DFT results

compound; case; functional; remark; thermochemical onset at 0 K [eV]
gas-phase dissociative electron attachment e⁻ + AlMe2(vinyl) → AlMe2 + C2H3⁻; -; CCSD(T)//ωB97X-D3(BJ); not checked against measurements; 3.28
the gas-phase dissociative ionization e⁻ + NbOF2 → NbF2 + O⁺ + 2 e⁻; -; CCSD(T)//ωB97X-D3(BJ); "not checked against measurements; a large triples correction"; 20.83
gas-phase reaction e + CF3CH2I → CF3CH2 + I⁺ + 2e; parent molecule: 1,1,1-trifluoro-2-iodoethane; PBE0-D3(BJ)//ωB97X-D3(BJ); -; 12.65
gas-phase dissociative electron attachment e⁻ + TiMe → Ti⁻ + CH3; -; PBE0-D3(BJ)//ωB97X-D3(BJ); not checked against measurements; 2.10
loss of Cl⁻ from PtCl3 on gas-phase electron attachment to leave neutral PtCl2; -; r²SCAN-D4//ωB97X-D3(BJ); not checked against measurements; -1.57
the gas-phase dissociative ionization e⁻ + MoH6 → MoH5 + H⁺ + 2 e⁻; -; r²SCAN-D4//ωB97X-D3(BJ); not checked against measurements; 16.15
gas-phase dissociative ionization e⁻ + AuMe(CO) → Au(CO)⁺ + CH3 + 2 e⁻; -; ωB97M-V//ωB97X-D3(BJ); not checked against measurements; 10.82
gas-phase dissociative electron attachment e⁻ + TeHMe → TeH + CH3⁻; -; CCSD(T)//ωB97X-D3(BJ); not checked against measurements; 2.12
loss of Br⁻ from SO2Br2 on gas-phase electron attachment to leave neutral SO2Br; -; CCSD(T)//ωB97X-D3(BJ); not checked against measurements; -1.46
reaction TiCl2I(g) + e⁻ → TiClI⁺(g) + Cl⁻(g) + e⁻; -; r²SCAN-D4//ωB97X-D3(BJ); not checked against measurements; 8.83
the gas-phase dissociative electron attachment e⁻ + Mo(CNMe) → Mo⁻ + CNMe; CNMe: methyl isocyanide; B2GP-PLYP-D3(BJ)//ωB97X-D3(BJ); "not checked against measurements; a ground state's spin is unsure; spin-contaminated"; 0.06
electron-induced cleavage of a free ZrF(OH)2 molecule into neutral ZrF(OH), the OH⁺ fragment ion and 2 outgoing electrons; -; PBE0-D3(BJ)//ωB97X-D3(BJ); "not checked against measurements; a ground state's spin is unsure"; 18.53
gas-phase DI channel e⁻ + BCl2(AsH3) → 2e⁻ + BCl(AsH3)⁺ + Cl; -; PBE0-D3(BJ)//ωB97X-D3(BJ); not checked against measurements; 11.22
gas-phase dissociative ionization e⁻ + HfEtCl → HfEt + Cl⁺ + 2 e⁻; -; ωB97M-V//ωB97X-D3(BJ); "not checked against measurements; the spin-orbit correction may lower a closed shell slightly too much"; 18.26
the gas-phase dissociative ionization e⁻ + Te(SiMe3)F → Te(SiMe3)⁺ + F + 2 e⁻; -; CCSD(T)//ωB97X-D3(BJ); not checked against measurements; 11.39
reaction CF3CHFCF3(g) + e⁻ → CF3CHFCF2⁺(g) + F⁻(g) + e⁻; parent molecule: 1,1,1,2,3,3,3-heptafluoropropane; r²SCAN-D4//ωB97X-D3(BJ); not checked against measurements; 10.57